First-principles data

HSE06 on r²SCAN+rVV10 geometries predicts that polar orthorhombic (Pca21) ZrO2 ((011) film at +3% biaxial strain, uniform polarization reversal with oxygen crossing the cation planes, through Pbcm) has a calculated energy gap (at the transition state) of 5.45 eV.
harmonic transition-state theory on rev-vdW-DF2 predicts that the reaction RuH2(PF3)2* → RuH(PF3)2* + H* on Al/Ru-terminated RuAl(110) (remark: this method missed its lab check on barriers) has a common logarithm of the rate constant of the back reaction in s⁻¹ per site, at 300 °C and unit coverages of 9.8.